Computed values

Crystal & Space group & Functional & Remark & Energy relative to the P-62m phase [meV per atom] \\
\hline
ScAuSn & P-6m2 & revTPSS & doubtful: it includes the strain energy of another functional's geometry & -13.15 \\